Computed values

We ran r2SCAN+rVV10 on the (001) face of DySe2 (dysprosium selenide) [P4/nmm] and found that its surface energy is 0.69 J/m².

We ran DFT (r2SCAN) on the (11-1) surface of Cu6Sn5 [C2/c] and found that its surface energy is 0.91 J/m².

We ran r2SCAN+rVV10 on a rocksalt SnAs(110) slab [Fm-3m] and found that its surface energy is 0.70 J/m².

When the (100) face of CaCdSe2 (calcium cadmium selenide) [P-4m2] is calculated with r2SCAN+rVV10, the surface energy is 0.48 J/m².

When the (11-20) face of Ni4Al3Si (nickel aluminum silicide) [R3] (no spin) is calculated with DFT (r2SCAN), the surface energy is 2.07 J/m².

When the (10-12) surface of Sc2Co3Ir [P63/mmc] is calculated with DFT (r2SCAN), the surface energy is 2.10 J/m².

We ran DFT (r2SCAN) on the (11-21) surface of CaY2Ga6 [P6/mmm] and found that its surface energy is 1.02 J/m².

We ran DFT (r2SCAN) on the (116) face of SrCu2As2 (strontium copper arsenide) [I4/mmm] and found that its surface energy is 0.56 J/m².